| Crystal | Symmetry | Case | Functional | Remark | Result |
|---|---|---|---|---|---|
| gas-phase reaction GaH2(nPr) → GaH3 + propene | - | - | PBE0-D3(BJ) | - | magnitude of the imaginary vibrational frequency at the first-order saddle point 775 cm^-1; RTS(C-H) for bond breaking 1.697 Å; RTS(Ga-C) for bond breaking 2.137 Å; Ga-H distance of the forming bond at the TS 1.657 Å |
| surface-bound (CH3)3CN on the (110) facet of tungsten | - | A = 1.78 nm² | rev-vdW-DF2 | - | work function for an areal density of 2.2 adsorbates per nm² 3.77 eV; average Bader charge per adsorbate at a coverage of 2.2 nm⁻² -0.99 e; work function for an areal density of 2.8 adsorbates per nm² 3.56 eV; average Bader charge per adsorbate at a coverage of 2.8 nm⁻² -0.99 e; work function for an areal density of 3.4 adsorbates per nm² 3.37 eV; average Bader charge per adsorbate at a coverage of 3.4 nm⁻² -1.00 e |
| Σ5 (210)[001] symmetric tilt grain boundary in L1_2-type Al3Sc doped with interstitial carbon | - | areal solute density 0.89 atoms/nm² | PBEsol + Landauer transport | the same calculation in r2SCAN missed its lab check on pure metals' clean boundaries | change in specific resistance relative to the clean grain boundary 0.28 fΩ m²; area-normalized resistance 1.76 fΩ m²; mean electron reflectance 50.5 %; area-normalized Landauer conductance 0.2865 ×10¹⁵ S/m² |
| gaseous CrOCl4 | - | name: tetrachlorooxochromium | ωB97M-V//ωB97X-D3(BJ) | - | Cl-centred 3p character of the orbital holding the additional electron in the structurally relaxed anion 100 %; root-mean-square orbital radius r_rms of the excess electron (relaxed anion) 2.5 Å |
| Si(100)-(2×1) with Cl-saturated dimers (1 Cl on each dimer Si) | - | one impact of a neutral 35 eV Ar atom, incident along the normal, aimed at a point 0.1 Å from the middle of the widest gap between the top atoms, on a line that passes 1.90 Å from Si 1.2 Å below the top and 0.15 Å from Si 2.5 Å below the top, slab at 0 K, at the moment of the greatest force on the projectile | r²SCAN molecular dynamics | one trajectory, not a mean | force acting on the projectile 44.0 eV/Å; internuclear distance between the projectile and the closest Si atom 1.49 Å; projectile kinetic energy 9.47 eV |
| bare monoclinic HfO2(-111) | - | band of the antisymmetric deformation of CH3 bonded to N (the lower in wavenumber of 2 such; 2 modes per cell) at the reacting site after the step SiMe3(NMe2) → SiMe3* + NMe2*, 1.3 nm² cell | rev-vdW-DF2 | such values missed their lab check in r2SCAN+rVV10; the product may have lower forms | ω_harm (intensity-weighted mean) 1424 cm^-1 |
| Mo | Im-3m | jump of one solute Sn atom into a neighboring Mo vacancy, 2.73 Å jump with fractional vector 0.5, 0.5, 0.5 | LAK + a wind-force scattering model | the same calculation in r2SCAN missed its lab check; its sign is often wrong in transition metals | electron-wind coefficient K = Z*_wind ρ for current along the jump (negative for a push along the electron flow) 59 μΩ-cm |
| *COOH → *COH + *O over Ni(111) | - | - | RPBE//rev-vdW-DF2 | - | activation energy from the adsorbed reactant 1.37 eV |
| Ga-doped tetragonal (P42/nmc) Hf0.5Zr0.5O2 with Ga on 6.25% of cation sites and compensating vacancies on 1.56% of O sites | - | epitaxially strained to the (001) plane of the polar phase at -1% biaxial strain, in its own lowest-energy orientation, single Hf15Zr15Ga2O63 SQS | HSE06 on r²SCAN+rVV10 geometries | not checked against measurements | calculated band-gap energy (counting any defect levels) 5.79 eV |
| wurtzite AlN with Zn on 25% of the cation sites and Ta on 12.5% of the cation sites | - | stress-free, one quasi-random Al30Zn12Ta6N48 cell, lowest unconstrained path found for polarization reversal in 48 formula units | r²SCAN+rVV10 | not checked against measurements | polarization reversal barrier 71.6 meV per formula unit |
| a-InGaZnO (In:Ga:Zn = 1:1:2) | - | In atom (neighbours O at 2.05, 2.13, 2.13, 2.14 and 2.21 Å; nearest metal In at 3.04 Å; 5.75 Å from the defect) at an O vacancy holding two H (charge +1; as H2; the missing O was bonded to 2 In and 2 Zn; nearest metals In at 2.1 Å, Zn at 2.3 Å, In at 2.6 Å, Zn at 3.0 Å and Ga at 3.4 Å) | LAK on r²SCAN geometries | not checked against measurements; a learned potential made the glass; it may ionize in a larger cell; the isotropic part lacks core polarization; this form is never the stable one in HSE06 | ¹¹⁵In Fermi contact hyperfine coupling 94.0 MHz; principal ¹¹⁵In hyperfine coupling constant of least magnitude 91.0 MHz; principal value of A(¹¹⁵In) with the second-largest magnitude 92.0 MHz; principal hyperfine parameter Aii of ¹¹⁵In (largest in magnitude) 98.0 MHz |
| low-density amorphous InGaZnO4 (5.24 g/cm³) | - | O atom (neighbours Ga at 1.85 Å (which has 4 O), Zn at 1.94 Å (4 O), In at 2.15 Å (4 O); 2.47 Å from the defect) at an O vacancy (charge +2; the missing O was bonded to 1 In, 1 Ga and 1 Zn; nearest metals In at 2.3 Å, Zn at 2.4 Å, Ga at 2.8 Å, In at 3.1 Å and Ga at 3.4 Å) | r²SCAN with a full core hole | such values missed their lab check; a learned potential made the glass | change in oxygen K-edge X-ray absorption onset energy from that of the same atom without the defect -0.06 eV; shift in the center of gravity of the O K-edge absorption relative to the same atom without the defect -0.09 eV |